Q: What does derived from the RPA on a second structure type (on r²SCAN's orbitals) give for CuMgAs (P4/nmm, No. 129)?
A: The abs(ΔE_RPA) relative to the half-Heusler phase is 46 meV/atom.

Q: What does derived from the RPA on a second structure type (on r²SCAN's orbitals) give for KCdAs (P4/nmm)?
A: The abs(ΔE_RPA) relative to the half-Heusler phase is 261 meV/atom.